Simulation summary

hybrid DFT (HSE06) run on monoclinic HfO2 (P21/c), N on O's site next to Si on Hf's site, charge 0, spin 1/2, on the O site with 4 Hf at a mean 2.20 Å, about C1 symmetry, nucleus: N with 1 Si at 1.77 Å and 3 Hf at 2.38 to 2.78 Å, part of the defect and with the most spin (remark: this charge is never the stable one) finished: spin-up minus spin-down p occupation in the atom's PAW sphere = 0.497 electrons
DFT-PBEsol run on indium phosphide (InP) (F-43m), under (111)[1-10] shear, all other stress components relaxed finished: true shear stress τ at γ = 21% = 4.18 GPa, true shear stress τ at γ = 24.5% = 4.51 GPa, true shear stress τ at γ = 28% = 4.65 GPa, true shear stress τ at γ = 31.5% = 4.58 GPa, true shear stress τ at γ = 35% = 4.30 GPa
CCSD(T)//ωB97X-D3(BJ) run on splitting of a free AlCl(OH) molecule into neutral Al(OH) and Cl fragments (remark: not checked against measurements) finished: ΔE_diss(0 K) = 2.95 eV
r2SCAN-D4/SMD//B3LYP-D4 run on HF attack on a SiHF2-GeH3 cluster representing SiGe with Si–Ge bond rupture in aqueous medium, 3 extra explicit H2O, [etchant] = 1 M, associative pathway (remark: this method missed its lab check) finished: Gibbs free energy of the reactant complex relative to the separated reactants at 25 °C = 29.5 kJ mol⁻¹, relative Gibbs energy of intermediate 1 (adduct, 25 °C, separated reactants = 0) = 13.7 kJ mol⁻¹, Gibbs free energy of TS2 (Si–Ge bond cleavage) relative to the separated reactants at 25 °C = 56.5 kJ mol⁻¹, ΔG of the second intermediate vs. separated reactants (bond broken, new group bound to the center, 25 °C) = 39.0 kJ mol⁻¹, Gibbs free energy change at 25 °C from the separated reactants to the third transition state (2 H transfers) = 45.0 kJ mol⁻¹, G(product complex) − G(separated reactants) at 25 °C = -85.1 kJ mol⁻¹
r2SCAN+rVV10 on rescaled rev-vdW-DF2 geometries run on one Ag atom replacing one Al atom 1.1 Å under the Al-terminated (110) face of Al3Ta (remark: the same calculation in rev-vdW-DF2 missed its lab check on pure metals) finished: E_f(Ag_Al) with respect to solid Ag and Al = 1.24 eV, energy of segregation from the corresponding site 4.0 Å deep to this site (negative if favorable) = -0.27 eV
ωB97X-D3(BJ) run on gaseous Ru(cyclo[C(CHCH3)CHCHCHCHCH])(chd), chd: 1,3-cyclohexadiene finished: permanent dipole moment = 1.77 D
transition-state theory on optB88-vdW//r2SCAN+rVV10 run on bare W(110), reaction [C2H3O2]* + Mo(C6H6)2 → [C2H3O2]Mo(C6H6)* + C6H6 at a full inhibitor layer of acetic acid (bound by AcOH → C2H3O2* + ½ H2; 7.4 per nm²), 1.48 nm² cell, gas at 10 Pa (remark: not checked against measurements; a lower path may exist; a structure isn't fully relaxed; from a constrained structure, not a true saddle; with estimated vibrations) finished: log10 of the net rate per site in s⁻¹ at 150 °C, ignoring competing reactions = -20.9, log10 of the net rate per site in s⁻¹ at 250 °C, ignoring competing reactions = -17.0, log10 of the net rate per site in s⁻¹ at 350 °C, ignoring competing reactions = -14.3
DFT-PBEsol run on wurtzite Al0.83Sc0.17N with 16.7% Gd on the cation sublattice, zero pressure, one Al32Sc8Gd8N48 SQS finished: longitudinal sound velocity v_33^D = 7.45 km/s
DFT (r2SCAN) run on amorphous Ga-Zn mixed oxide with a molar Ga-to-Zn ratio of 1:1, O vacancy (charge +1; the missing O was bonded to 1 Ga and 2 Zn; nearest metals Zn at 1.6 Å, Zn at 2.0 Å, Ga at 2.8 Å, Ga at 3.2 Å and Ga at 3.4 Å) (remark: not checked against measurements; a learned potential made the glass; this form is never the stable one in HSE06) finished: In, Ga and H hyperfine-induced ESR width (SD of the full spectrum about its centre) = 3.9 mT, square root of the second central moment of the full EPR spectrum due to In, Ga and H hyperfine interactions without the nucleus contributing most = 3.3 mT, normalized participation ratio of the spin density (~160-atom cell) = 0.037
r2SCAN+rVV10 on rescaled rev-vdW-DF2 geometries run on C_Ni in FM Ni(100) (site depth 3.4 Å), relaxed C position: off-site (remark: the same calculation in rev-vdW-DF2 missed its lab check on pure metals) finished: ΔE_subst with CH4(g) → C + 2 H2(g) as the C source and ferromagnetic Ni(s) as the Ni sink = 3.54 eV, energy of segregation from the corresponding site 5.2 Å deep to this site (negative if favorable) = -0.02 eV
r2SCAN+rVV10 run on free-standing ZrO2 slab (parent phase: tetragonal P42/nmc, orientation: (101), cation layers: 5), H2O adsorbed on both surfaces at 4 per 45 Å² each, indexed to lattice parameters 3.6, 3.6 and 5.2 Å (remark: not checked against measurements) finished: cation layer 1 effective coordination number (layers numbered from the surface, mean of top and bottom) = 6.1, cation layer 2 effective coordination number (layers numbered from the surface, mean of top and bottom) = 6.5, cation layer 3 effective coordination number (layers numbered from the surface, mean of top and bottom) = 6.5
r2SCAN+rVV10 run on a-SiO2 (4.1 OH/nm²), full inhibitor layer of benzoic acid (bound by PhCOOH + OH* → C7H5O2* + H2O), 3.4 molecules per nm² in a 1.45 nm² surface cell (remark: this method missed its lab check on layers' densities and losses; one patch of a glass that a learned potential made; the slab has a lower form) finished: layer-averaged reaction energy per molecule = -0.06 eV, reaction energy for refilling the vacancy left by the most weakly bound molecule = 0.08 eV
PBEsol + Landauer transport run on Si on the Ni site at the (011) twin boundary in MnP-type NiSi, number of solute atoms per unit GB area = 1.51 nm⁻² (remark: the same calculation in r2SCAN missed its lab check on pure metals' clean boundaries; may not be converged) finished: RA_doped − RA_clean = 0.010 fΩ m², RA product = 1.79 fΩ m², mean electron reflectance = 50.5 %, Landauer conductance per unit area = 0.2825 ×10¹⁵ S/m²
rev-vdW-DF2//r2SCAN+rVV10 run on fluorinated (111) facet of bixbyite Y2O3 carrying 3.1 F per square nanometre, reaction Y(CH3)2* + F* → Y vacancy + YF(CH3)2(g) at a top Y atom (originally bonded to 3 O and 3 F), 1.94 nm^2 surface supercell (remark: not checked against measurements; a state may be metastable) finished: energy change on desorption of the etch product = 7.26 eV
rev-vdW-DF2 run on reaction Ru(acac)2(CO)2* + O* → Ru(CH3C(O)CHC(CH2)O)(acac)(CO)2* + OH* on Ru(0001), acac: acetylacetonate (remark: this method puts whole depositions too far uphill) finished: ΔE_r (each adsorbed species calculated separately) = -0.90 eV
LAK on r2SCAN geometries run on a-InGaZnO4 (cooling rate 3 K/ps), Zn atom (bonded to 4 O and 1 H; to 4 O without the defect; 1.85 Å from the defect) at an O vacancy holding two H (charge 0; as two H on metals; the missing O was bonded to 3 Ga; nearest metals Ga at 1.6 Å, Ga at 2.1 Å, Ga at 2.8 Å, Ga at 2.9 Å and Zn at 3.3 Å) (remark: such values missed their lab check; a learned potential made the glass; includes a lasting rearrangement of the glass; the sign means little, as η is near 1) finished: ⁶⁷Zn quadrupolar coupling constant C_Q = -14.4 MHz
r2SCAN+rVV10 run on pristine β-Si3N4(0001), band of the antisymmetric C-H stretch of CH3 bonded to N (mixed with the symmetric C-H stretch of CH3 bonded to C; the lower in wavenumber of 2 such; 2 modes per cell) at the reacting site after the step Hf(NEtMe)4 → Hf(NEtMe)3* + NEtMe*, supercell cross-section 1.5 nm² (remark: not checked against measurements; the product may have lower forms) finished: IR intensity per cell from the dynamic dipole normal to the surface = 1.0 km/mol
ωB97M-V//ωB97X-D3(BJ) run on gas-phase electron-impact dissociative ionization ClO3F + e⁻ → ClO2F⁺ (weakly bound complex) + O + 2e⁻ (remark: not checked against measurements) finished: minimum energy thermochemically required for the reaction at 0 K = 14.66 eV
DFT (LDA) run on Zn/Si co-substituted wurtzite AlN with cation-site fractions of 8.33% Zn and 8.33% Si, uniform switching path through layered-hexagonal, (0001) film, ε_biax = +2%, one quasirandom Al40Zn4Si4N48 cell (remark: not checked against measurements) finished: barrier height for polarization switching = 281.7 meV per formula unit, end-point energy difference of the switching path (final minus initial) at fixed dopant arrangement = 0.7 meV per formula unit, ½ΔP on switching, c-axis component = 127.9 μC/cm2
r2SCAN+rVV10 run on Mg-substituted SrTiO3 perovskite (1 Mg replacing Ti, 1 O vacancy, 8-f.u. cell), energetically preferred among sampled configurations, mechanically free, P1 structure (remark: not checked against measurements; its symmetry isn't settled) finished: maximum atomic displacement of O relative to its ideal position = 0.23 Å
HISS run on V_O + 2 F near the a-HfO2/a-InGaZn4O7 interface, within non-crystalline HfO2, 1.8 Å from interface no. 1 (remark: one site in one model; the defect moves or rebonds away from this site; a lower structure may be missing; not checked against measurements) finished: reaction energy for defect passivation using F2 molecules as source or sink of atoms, Fermi level at the middle of the amorphous InGaZn4O7 band gap (exothermic negative) = -4.34 eV, passivation energy from 2 HF with H2 as by-product, negative when exothermic, Fermi level mid-gap in amorphous InGaZn4O7 = 1.74 eV
DFT (r2SCAN) run on Mo (bcc) grain boundary (Σ3, twist, (110) plane) with Ti solute, area per solute atom of 0.84 nm² (remark: only its sign was checked against measurements) finished: ΔW_sep per solute atom (Rice-Wang), solute at the most stable site of either fracture surface, negative for embrittlement = -0.20 eV, segregation-induced change in ideal work of fracture per unit area, solute at its most stable site on either fracture surface = -0.04 J m-2
DFT-PBEsol run on wurtzite AlN with Hf on 2.08% of the cation sites and C on 2.08% of the anion sites, stress-free, one quasi-random Al47HfCN47 cell, single domain (remark: not checked against measurements) finished: piezoelectric stress coefficient e33 = 1.83 C m⁻², piezoelectric stress coefficient e31 = -0.68 C m⁻², piezoelectric stress coefficient e15 = -0.32 C m⁻², effective thin-film piezoelectric coefficient e31,f = -1.26 C m⁻²
transition-state theory on rev-vdW-DF2//r2SCAN+rVV10 run on a-Ta2O5 (4.7 OH/nm²), reaction O-H* + Ru(EtCp)2 → O-Ru(EtCp)* + EtCpH (Ru(EtCp)2 = bis(ethylcyclopentadienyl)ruthenium) at a full inhibitor layer of ethanol (bound by EtOH + OH* → C2H5O* + H2O; 4.7 per nm²), less one molecule per cell,, 1.27 nm² surface unit cell, gas-phase pressure of 10 Pa (remark: not checked against measurements; from a constrained structure, not a true saddle; one patch of a glass that a learned potential made; the slab has a lower form; with estimated vibrations) finished: Arrhenius activation energy of the surface reaction starting from the adsorbed state at 250 °C = 1.71 eV, decadic logarithm of the rate coefficient in s⁻¹ for reaction out of the adsorbed state at 250 °C = -4.5, log10(k_−1/s⁻¹) for the reverse step at 250 °C = 10.3, log10 of the reaction probability at 250 °C = -17.0